With r²SCAN+rVV10, we obtain for the (011) surface plane of WTaAgO6 in Ima2 (remark: perhaps lowered by a distortion) a surface energy of 0.99 J/m².
Calculations on Dy6Mn23 in Fm-3m with DFT (r2SCAN) yield a density of 7.23 g/cm³, an energy above competing phases of -36 meV/atom and a states at Fermi level of 0.43 per eV per atom.